When Ge2 Sb1 Sc1 Se5 in No. 156 is calculated with rev-vdW-DF2 (remark: doubtful), the conduction-band effective mass is 0.58 m_0. When BaPbZr2O6 in P4/mmm (+0.5% biaxial strain in the (001) plane) is calculated with GGA-PBE (remark: doubtful), the conduction-band effective mass is 0.94 m_0. When a two-dimensional (2D) nanosheet of ordered W0.5Mo0.5Se2 (+3% in-plane biaxial strain) is calculated with WC, the conduction-band effective mass is 0.37 m_0. We ran GGA-PBE on SrZnO2 in P3m1 (at 0.5 GPa) and found that its conduction-band effective mass is 0.25 m_0. When a two-dimensional (2D) nanosheet of Mo1 Se1 Te1 is calculated with GGA-PBEsol, the conduction-band effective mass is 0.61 m_0. We ran r²SCAN on O8 Si1 Zr3 in No. 47 and found that its conduction-band effective mass is 0.89 m_0. We ran GGA-PBEsol on a two-dimensional (2D) nanosheet of Cl5 I1 Sn3 and found that its conduction-band effective mass is 0.38 m_0. When the scandium indium gallium nitride Sc2In3GaN6 in No. 8 ((001) in-plane biaxial strain of +1.2%) is calculated with GGA-PBEsol, the conduction-band effective mass is 0.18 m_0. We ran GGA-PBE on F1 N1 Sr1 Zn1 in No. 129 and found that its conduction-band effective mass is 0.30 m_0. We ran DFT-LDA on ordered Mg0.6Cd0.4O in No. 71 and found that its conduction-band effective mass is 0.25 m_0. When the cesium rubidium lithium chloride CsRbLi4Cl6 in No. 12 ((001) plane strained biaxially by +1%, remaining dimensions unchanged) is calculated with GGA-PBE, the conduction-band effective mass is 0.44 m_0. When β-Y2Si2O7 in No. 12 ((001) in-plane biaxial strain of +1.5%) is calculated with GGA-PBEsol, the conduction-band effective mass is 0.53 m_0. When Na2HgI4 in I-4 (-2% biaxial strain in the (001) plane) is calculated with GGA-PBEsol, the conduction-band effective mass is 0.41 m_0. We ran GGA-PBE on intermetallic CsBi in No. 14 (applied [001]–[010] shear of +6.75%) and found that its conduction-band effective mass is 0.54 m_0. We ran GFN1-xTB (tight binding) on ordered MoS1.75Se0.25 in No. 156 (remark: doubtful: it relaxed to a cell whose proportions differ from the given one's by over 8%) and found that its conduction-band effective mass is 0.81 m_0. We ran GGA-PBEsol on Ba1 O6 Sn1 Sr1 Ti1 in No. 82 and found that its conduction-band effective mass is 0.56 m_0. When monoclinic NiP2 is calculated with PW91, the conduction-band effective mass is 0.17 m_0. We ran rev-vdW-DF2 on B6 N5 P1 in No. 155 (2 GPa) and found that its conduction-band effective mass is 0.72 m_0. We ran GGA-PBE on ordered Sn0.75Si0.25O2 in No. 12 and found that its conduction-band effective mass is 0.22 m_0. We ran r²SCAN on ordered InP0.5As0.5 in No. 8 and found that its conduction-band effective mass is 0.03 m_0. We ran GGA-PBEsol on the sodium silver sulfide Na3AgS2 in No. 72 ((001) in-plane biaxial strain of +0.5%) and found that its conduction-band effective mass is 0.38 m_0. We ran PBE+D3(BJ) on Hf1 S1 Se3 Sn1 in No. 156 (remark: doubtful: the gap is so narrow that the bands may be inverted) and found that its conduction-band effective mass is 0.37 m_0. When sinoite (Si2N2O) ((100) in-plane biaxial strain of +1%) is calculated with r²SCAN, the conduction-band effective mass is 0.44 m_0. We ran GGA-PBEsol on quartz (SiO2) in No. 154 (+2% strain applied along the [11-20] axis) and found that its conduction-band effective mass is 0.50 m_0. Measurements on SiO2 (amorphous) find an electron mass of 0.5 m_e (film, tunnelling effective mass, thermally grown thin oxide, Fowler-Nordheim tunnelling).